Calculated properties

Q: What does DFT-PBEsol give for SrNiSi2 [R3m, No. 160]?
A: The lowest optical phonon frequency at Γ (imaginary shown as negative) is 117.9 cm⁻¹.

Task: estimate the DFT-PBEsol result for MoCo8 [I4/mmm, No. 139].
Answer: volume 10.7 Å³/atom

Q: What does DFT (r2SCAN) give for RbCd4P2Bi [C2/m, No. 12]?
A: The theoretical E_gap is 0.00 eV.

Task: estimate the DFT-PBEsol result for P replacing O (P_O) (site 1 of 6) in Zn2BiVO6 [P-1, No. 2] (1 in 24).
Answer: substitution energy E_sub 5.77 eV

Task: estimate the DFT (r2SCAN) result for V substituting for Si (site 5 of 5) in 15R-SiC [R3m] (1 in 35) (remark: doubtful: the run may have ended in a false, metastable or unconverged electronic or spin state).
Answer: substitution energy E_sub 2.22 eV

Task: estimate the hybrid DFT (HSE06) result for the (311) surface of Ta [Im-3m] (6.4 Å film) (remark: doubtful: it includes the strain energy of another functional's geometry).
Answer: surface energy γ 2.98 J/m2
When Ta (Im-3m) is measured, the mean surface energy is 2.5 J/m² (solid at melting point).

Q: What does DFT-PBEsol give for a neutral interstitial N atom (N_i) in HfCo2P2 [P-3m1, No. 164] (30-atom cell)?
A: The N(E) within ~0.4 eV of E_F is 0.616 states/eV per atom.

Q: What does optB88-vdW give for SrMn2F6(10-11) surface [P-31m, No. 162] (3.5 Å film)?
A: The maximum atom-resolved spin moment is 4.609 μ_B.